In2Al4N5Sb (P3m1, No. 156), +2% biaxial strain in the (0001) plane; DFT (LDA); N(E) within ~0.4 eV of EF 0.124 states/eV per atom; E(ε) − E(0) 11.04 meV/atom; average of the two in-plane principal stresses (tension taken as positive) 6.056 GPa
W2NbCN2 (Pm, No. 6); DFT (PBEsol); N(E) within ~0.4 eV of EF 0.376 states/eV per atom
ordered Ta0.5Nb0.5N (C2, No. 5), -1% biaxial strain in the (010) plane; r2SCAN+rVV10; N(E) within ~0.4 eV of EF 0.112 states/eV per atom
TaTi2SnSe8 (P2/m, No. 10), at 4 GPa; DFT (r2SCAN) (remark: doubtful); N(E) within ~0.4 eV of EF 0.298 states/eV per atom